Simulation summary

ωB97X-D3(BJ) gives gaseous WOCl4(thf) (name: tetrachlorooxo(tetrahydrofuran)tungsten) a widest Cl–W–O angle of 98 degrees and a θ(O–W–O) of 180 degrees.